crystal  space group  system  theory  isotropic surface stress f (tensile positive) [N/m]
(100) B4CrSm surface  Pbam  outermost layer B, subsurface B and SmCrB  r²SCAN  1.0
(010) Ba2S4V surface  P2_1/m  outermost layer half a layer of S, subsurface Ba2VS2 and 2 S  r²SCAN+rVV10  0.2
(11-20) BBi3O9Te surface  P6_3  outermost layer Bi, subsurface Bi and 2 O  r²SCAN  1.5
(110) Heusler Au2InTh surface  -  outermost layer Au2InTh, subsurface Au2InTh  r²SCAN  2.6
(001) Hf3P2 surface  Pnma  outermost layer half a layer of P, subsurface Hf  r²SCAN  1.6
BaPt2  Fd-3m  (110) surface, ending in half a plane of Pt over BaPt  r²SCAN  1.1
(311) BNbRu surface  Pmma  outermost layer RuB, subsurface 2 B  r²SCAN  3.2
C4H6AgN3  I-42d  (110) surface, ending in H over H, half a plane of C, H, N, C, H, CN, half a plane of C, NH, AgH and H  r²SCAN+rVV10  0.1
(10-10) Ba3CrS5 surface  P6_3/mcm  outermost layer Ba, subsurface S  r²SCAN  0.0
(001) CoLaSi surface  P4/nmm  outermost layer La, subsurface Si  r²SCAN+rVV10  1.0
(100) Ag2GeS2Se surface  Cmc2_1  outermost layer Ag, subsurface S  r²SCAN  -0.4
(110) Ga3Nb5 surface  I4/mcm  outermost layer half a layer of Ga, subsurface 2 Nb  r²SCAN  3.4
L11 PtAg  R-3m  (10-11) surface, ending in half a plane of Pt over Ag  r²SCAN  1.6
(010) AlBi2BrCl4Se2 surface  P-1  outermost layer Cl, subsurface half a layer of Br and Bi  r²SCAN+rVV10  0.1
Cu2MgSiTe4  I-42m  (001) surface, ending in half a plane of Cu over 2 Te  r²SCAN+rVV10  0.1
(110) FeV3 surface  Pm-3n  outermost layer half a layer of V, subsurface V and Fe  r²SCAN  0.8
(01-1) ordered W0.5Mo0.5O2 surface  P-1  outermost layer 2 O, subsurface WMo  r²SCAN  -0.2
(101) anti-K2NiF4-type Br2K4O surface  -  outermost layer half a layer of K, subsurface Br  r²SCAN+rVV10  -0.2
(100) AlO8TiW2 surface  P-1  outermost layer 3 O, subsurface O  r²SCAN+U  1.6
(100) germanium monosulfide surface  P4/nmm  outermost layer half a layer of GeS, subsurface GeS  r²SCAN+rVV10  0.2
(001) Mg4NiPt3 surface  I4/mmm  outermost layer half a layer of NiPt, subsurface 2 Mg  r²SCAN  0.9
(111) L21 InPd2Ti surface  -  outermost layer half a layer of In, subsurface Pd  r²SCAN  2.4
(110) AlLaZn2 surface  Cmcm  outermost layer La, subsurface Al  r²SCAN  1.8
In2TeSe4  I4/m  (110) surface, ending in half a plane of Te over Se  r²SCAN+rVV10  0.0